At the r²SCAN+D3(BJ) level, a sheet of InS shows an ionization potential of 6.70 eV.
At the MS2 level, a sheet of PtS2 (two layers, parallel, S over Pt) shows an ionization potential of 6.08 eV.